Computed values

- 4H-silicon carbide, carbon-site boron next to silicon on the carbon site, most favourable atomic arrangement for each defect charge: HSE (remark: not checked against measurements) Fermi level above E<sub>V</sub> at which the stable charge state changes between +1 and 0, for a hydrostatic volume change of -1.5% 1.120 eV, Fermi level above E<sub>V</sub> at which the stable charge state changes between +1 and 0, for a hydrostatic volume change of +1.5% 1.021 eV, (+1/0) charge transition level above the VBM at -2% biaxial strain in the (001) plane 1.282 eV, (+1/0) charge transition level above the VBM at +2% biaxial strain in the (001) plane 0.751 eV, (+1/0) charge transition level above the VBM at -1% strain under uniaxial stress along [100], most favorable defect orientation 1.168 eV, (+1/0) charge transition level above the VBM at +1% strain under uniaxial stress along [100], most favorable defect orientation 1.036 eV